First-principles data

Ge(100)-(2×1), with one Cl on each dimer atom, etch step (*Ge)GeCl3 + HF(g) → *GeH + GeCl3F(g) (HF breaking the last Ge-Ge back bond; once the site has reacted with 2 Cl2), 1.28 nm² cell by HSE06-D3(BJ)//r²SCAN+rVV10 (remark: includes the strain of a crowded layer; its k-points omit Γ, so the gap may be too wide; may include the relief of strain in an etched pit) => calculated gap of the thin slab with its surface states (after the step, with any gaseous product gone) 1.82 eV, highest occupied level of the slab (after the step, with any gaseous product gone, relative to vacuum) -6.73 eV, lowest unoccupied level of the slab (after the step, with any gaseous product gone, relative to vacuum) -4.91 eV